{"compound": "Cr₂N₅TiW₂", "space_group": "P-6m2", "system": "P-6m2 order with 10% unlike pairs", "method": "r²SCAN", "remark": "doubtful: it includes the strain energy of another functional's geometry", "formation energy [eV/atom]": -0.67}
{"compound": "NZr₂", "space_group": "I4₁/amd", "method": "optB88-vdW", "remark": "doubtful: it includes the strain energy of another functional's geometry", "formation energy [eV/atom]": -1.43}
{"compound": "CoNb₅Si₂", "space_group": "P-4m2", "method": "MS0", "formation energy [eV/atom]": -0.26}
{"compound": "Ag3CuSe2", "space_group": "Ibam", "method": "GGA-PBEsol", "remark": "doubtful: it relaxed to a cell whose proportions differ from the given one's by over 8%", "formation energy [eV/atom]": -0.02}
{"compound": "Ir₃Pt₃Rh₂", "space_group": "C222", "method": "HSE", "remark": "doubtful: it includes the strain energy of another functional's geometry", "formation energy [eV/atom]": 0.02}
{"compound": "B11 AuTi", "space_group": "P4/nmm", "method": "GGA-PBEsol", "formation energy [eV/atom]": -0.47}
{"compound": "NiRuSc₂", "space_group": "P4/mmm", "method": "HSE", "formation energy [eV/atom]": -0.70}
{"compound": "CoCuNb₄W₂", "space_group": "R-3m", "method": "SevenNet-0 (machine-learned potential)", "formation energy [eV/atom]": 0.03}
{"compound": "Ni3HgAl2", "space_group": "P4/mmm", "method": "r²SCAN", "formation energy [eV/atom]": -0.39}
{"compound": "ITe₂", "space_group": "C2/m", "method": "PBEsol+D3(BJ)", "remark": "doubtful: it includes the strain energy of another functional's geometry", "formation energy [eV/atom]": -0.17}
{"compound": "Co₂Cu₂FePt₄", "space_group": "Cm", "method": "PET-OMat-S (machine-learned potential)", "formation energy [eV/atom]": -0.10}
{"compound": "Na2TaBiSe6", "space_group": "R-3", "method": "GGA-PBEsol", "formation energy [eV/atom]": -0.47}
{"compound": "Br₄K₂Ni", "space_group": "I4/mmm", "method": "r²SCAN", "formation energy [eV/atom]": -1.48}
{"compound": "Br₆K₂Ta", "space_group": "Fm-3m", "method": "LDA", "remark": "doubtful: it includes the strain energy of another functional's geometry", "formation energy [eV/atom]": -1.53}
{"compound": "HgMoO₄", "space_group": "I4₁/a", "method": "vdW-DF", "remark": "doubtful: it includes the strain energy of another functional's geometry", "formation energy [eV/atom]": -1.82}
{"compound": "Ba₂Ga₄Li₃Pd", "space_group": "P-4m2", "method": "r²SCAN+SOC", "formation energy [eV/atom]": -0.36}